Calculated properties

r2SCAN+D3(BJ) run on In4Sb4SeS3 (space group Cm) finished: direction-averaged hole mass m_h (harmonic mean) = 0.926 m0, ΔH_mix relative to InSbSe (Pm) and InSbS (Pm) = -1.169 meV/atom
r2SCAN+D3(BJ) run on orthorhombic WMoS₃Se (space group Pmn2₁) finished: direction-averaged hole mass m_h (harmonic mean) = 0.743 m0
rMGGAC run on rhombohedral LiMgH₃ (space group R3̄) (remark: doubtful) finished: direction-averaged hole mass m_h (harmonic mean) = 1.167 m0
r2SCAN meta-GGA run on Li4Al2GaBSe8 (space group C2) finished: direction-averaged hole mass m_h (harmonic mean) = 0.556 m0, ΔH_mix relative to Li₂AlBSe₄ (I4̄) and Li₂AlGaSe₄ (I4̄) = 8.980 meV/atom
PBEsol+D3(BJ) run on rhombohedral CaBi₂S₄ (space group R3̄m) finished: direction-averaged hole mass m_h (harmonic mean) = 2.156 m0
MGGAC run on Ba2FeNbO6 (space group Fm-3m) (remark: not the ground state; doubtful) finished: direction-averaged hole mass m_h (harmonic mean) = 0.715 m0
DFT (PBEsol) run on monoclinic RbLiH₂Br₂Cl₂ (space group C2) finished: direction-averaged hole mass m_h (harmonic mean) = 1.528 m0, G_H = 5.84 GPa, Young's modulus E in the Hill approximation = 15.13 GPa, max. Γ phonon freq. (computed cell) = 1297 cm-1, ΔH_mix relative to RbLiH₂Cl₄ (I222) and RbLiH₂Br₄ (I222) = -1.148 meV/atom, ν_VRH = 0.294
r2SCAN+D3(BJ) run on In2Ga4Te3Se3 (space group Cm) finished: direction-averaged hole mass m_h (harmonic mean) = 0.531 m0
PBEsol+D3(BJ) run on Lu2CCl2 (space group R-3m) finished: direction-averaged hole mass m_h (harmonic mean) = 0.889 m0
TASK run on tetragonal ordered Ga₀.₂Al₀.₈N (space group I4̄) (remark: doubtful) finished: direction-averaged hole mass m_h (harmonic mean) = 0.678 m0
DFT (PBEsol) run on cubic Cs₂GeBr₆ (space group Fm3̄m) (remark: doubtful) finished: direction-averaged hole mass m_h (harmonic mean) = 1.169 m0
TPSS run on orthorhombic Mg₆S₅Te (space group C222) (remark: doubtful) finished: direction-averaged hole mass m_h (harmonic mean) = 1.048 m0
r2SCAN meta-GGA run on monoclinic InGaAl₄SbAs₅ (space group Cm) finished: direction-averaged hole mass m_h (harmonic mean) = 0.203 m0, ΔH_mix relative to InGaAl₄Sb₆ (Cm) and InGaAl₄As₆ (Cm) = 31.18 meV/atom
r2SCAN meta-GGA run on rhombohedral Lu₆IrO₁₂ (space group R3̄) finished: direction-averaged hole mass m_h (harmonic mean) = 2.745 m0, G_H = 74.12 GPa, Young's modulus E in the Hill approximation = 193.3 GPa, elastic stiffness coefficient c11 = 257.7 GPa, elastic stiffness coefficient c12 = 134.3 GPa, elastic stiffness coefficient c13 = 105.2 GPa
WC run on monoclinic SrCaLa₂Ag₂Te₆ (space group Pm) finished: direction-averaged hole mass m_h (harmonic mean) = 0.412 m0
DFT (PBEsol) run on monoclinic InSb₃Se₆ (space group P2₁/m) (remark: doubtful) finished: direction-averaged hole mass m_h (harmonic mean) = 0.641 m0